Calculated properties

ZnAg₂F₅ in Cc, (001) face, top layer F, then Ag; r²SCAN; work function 7.16 eV
SrZnBi2 in I4/mmm, (101) surface, ending in Bi over Zn; r2SCAN+rVV10; work function 3.43 eV
β-distrontium silicate in P2₁/c, Sm on the Sr site (Sm_Sr), 4e site at (0.03, 0.0, 0.3), most favorable growth conditions for the defect; r2SCAN with HSE06 band edges (remark: further charges may be stable); formation energy with Fermi level in mid gap -0.87 eV
WSr₃N₄ in Pmn2₁, antisite W on the N sublattice (W_N), 4b site (0.2, 0.69, 0.55); r2SCAN with HSE06 band edges (remark: further charges may be stable); unpaired electrons (charge +2) 1; unpaired electrons (charge 0) 1; unpaired electrons (charge -2) 1
calcium difluoride in Fm3̄m, Y on the Ca site adjacent to an interstitial H atom (Y_Ca–Hᵢ); r²SCAN (remark: the host may rearrange around Y_Ca–H_i(-1)); binding energy (positive if they attract) (Y_Ca(0) + H_i(-1) → Y_Ca–H_i(-1)) 0.62 eV
Sn₇Mg₁₂Ba₂ in P3̄, (101̄0) face, top layer Mg, then MgSn; r²SCAN; work function 3.85 eV
nickel orthotitanate in Fd3̄m, (110) face, top layer half a layer of NiO₂, then NiTiO₂; r2SCAN+U; moment within spheres of topmost atoms (Ni) 1.62 μB
Ag2In2TeSe3 in C2, (001) surface, ending in Se over In, from the bulk band edges; HSE; ionization potential 5.95 eV
cubic barium difluoride in Fm3̄m, (110) face, top layer half a layer of BaF₂, then BaF₂; r²SCAN; surface energy 0.46 J/m² [lab value: BaF2 (fluorite, Fm-3m): surface energy 0.28 J/m² (controlled cleavage)]
BiSb₃S₆ in P2₁/m, (100) face, top layer Sb, then 2 S, Sb and S, from the bulk band edges; r2SCAN+rVV10; ionization potential 5.18 eV
SnBS₃ in P2₁/c; HSE; calculated layer band gap 2.86 eV
RhSr₂SbO₆ in P2₁/c, interstitial H atom (Hᵢ); HSE; transition level above valence band (+1/0) 1.93 eV; transition level below conduction band (+1/0) 0.10 eV